Calculated properties

[r²SCAN] ScZr2N3 in P-3m1, (10-11) surface, ending in N over Zr, N and Sc and, on the other side, ending in Zr over N and Sc: mean surface energy = 2.11 J/m², mean tensile surface stress averaged over directions = 1.4 N/m
[r²SCAN] Cu4In3AlSe8 in P1, #1: energy of formation = -0.60 eV per atom